DFT results

PBEsol on r²SCAN geometries predicts that Ti in solid solution in Nb2N (space group P-31m, No. 162) (chemical potentials bounded by the elemental phases or spontaneous vacancy formation, competing compounds not considered) (remark: the same calculation in r2SCAN missed its lab check) has an activation energy for Nb-vacancy-mediated diffusion at equilibrium under Nb-rich conditions, referenced to the most stable site of 6.37 eV and an activation energy for Nb-vacancy-mediated diffusion at equilibrium under N-rich conditions, referenced to the most stable site of 4.76 eV.
r²SCAN predicts that Ag in solid solution in NbC (space group Fm-3m, No. 225) (chemical potentials bounded by the elemental phases or spontaneous vacancy formation, competing compounds not considered) (remark: this method missed its lab check; this route is in doubt) has an activation energy for Nb-vacancy-mediated diffusion at equilibrium under Nb-rich conditions, referenced to the most stable site of 6.55 eV, an activation energy for C-vacancy-mediated diffusion at equilibrium under Nb-rich conditions, referenced to the most stable site of 3.40 eV, an activation energy for Nb-vacancy-mediated diffusion at equilibrium under C-rich conditions, referenced to the most stable site of 6.49 eV and an activation energy for C-vacancy-mediated diffusion at equilibrium under C-rich conditions, referenced to the most stable site of 3.58 eV.
r²SCAN gives dissolved Hf in NbSi2 (space group P6222) (rich limits set by the pure elements or spontaneous vacancies, ignoring other compounds) (remark: this method missed its lab check; this route is in doubt) an activation energy for Nb-vacancy-mediated diffusion at equilibrium under Nb-rich conditions, referenced to the most stable site of 8.75 eV and an activation energy for Nb-vacancy-mediated diffusion at equilibrium under Si-rich conditions, referenced to the most stable site of 7.14 eV.